According to r²SCAN, InO4Ta (space group C2/m, monoclinic) ([010] axis strained uniaxially by +0.75%) has a lowest optical phonon at the zone centre (negative if imaginary) of 64.90 cm⁻¹, a mean electronic relative permittivity of 3.922 and a long-wavelength refractive index (mean over directions) of 1.980.
According to PBEsol, Ag2InSb (space group Pmmm, orthorhombic) has a lowest optical phonon at the zone centre (negative if imaginary) of -40.53 cm⁻¹.
At the SevenNet-l3i5 (machine-learned potential) level, Ta4W3 (space group P6/mmm, hexagonal) shows a lowest optical phonon at the zone centre (negative if imaginary) of 71.50 cm⁻¹.
At the HISS level, BeCdSeTe (space group Pmm2) (+0.5% biaxial strain in the (100) plane) shows a lowest optical phonon at the zone centre (negative if imaginary) of 72.16 cm⁻¹.
At the rVV10 level, 4H-GaSe ([1-100] axis strained uniaxially by -1%) shows a lowest optical phonon at the zone centre (negative if imaginary) of 12.05 cm⁻¹.
At the HSE06+D3(BJ) level, InPS3 (space group C2/m, monoclinic) shows a lowest optical phonon at the zone centre (negative if imaginary) of -261.8 cm⁻¹.
At the r²SCAN level, ilmenite-type GeMgO3 (biaxial ε_∥ = +3%, (10-10) plane) shows a lowest optical phonon at the zone centre (negative if imaginary) of 188.1 cm⁻¹.
At the SevenNet-0 (machine-learned potential) level, chalcopyrite AgInS2 (uniaxial [100] strain of +2%, laterally clamped) shows a lowest optical phonon at the zone centre (negative if imaginary) of 34.31 cm⁻¹.
At the PBEsol level, F6MoSb (space group R-3, rhombohedral) shows a lowest optical phonon at the zone centre (negative if imaginary) of 80.95 cm⁻¹.
According to r²SCAN, MoN4Si2V (space group P3m1, trigonal) has a lowest optical phonon at the zone centre (negative if imaginary) of -57.15 cm⁻¹.
According to MACE-MPA-0 (machine-learned potential), AlW2 (space group I4/mmm, tetragonal) has a lowest optical phonon at the zone centre (negative if imaginary) of 121.1 cm⁻¹.
According to MACE-MPA-0 (machine-learned potential), AsTiZr (space group I4/mmm, tetragonal) has a lowest optical phonon at the zone centre (negative if imaginary) of 108.1 cm⁻¹.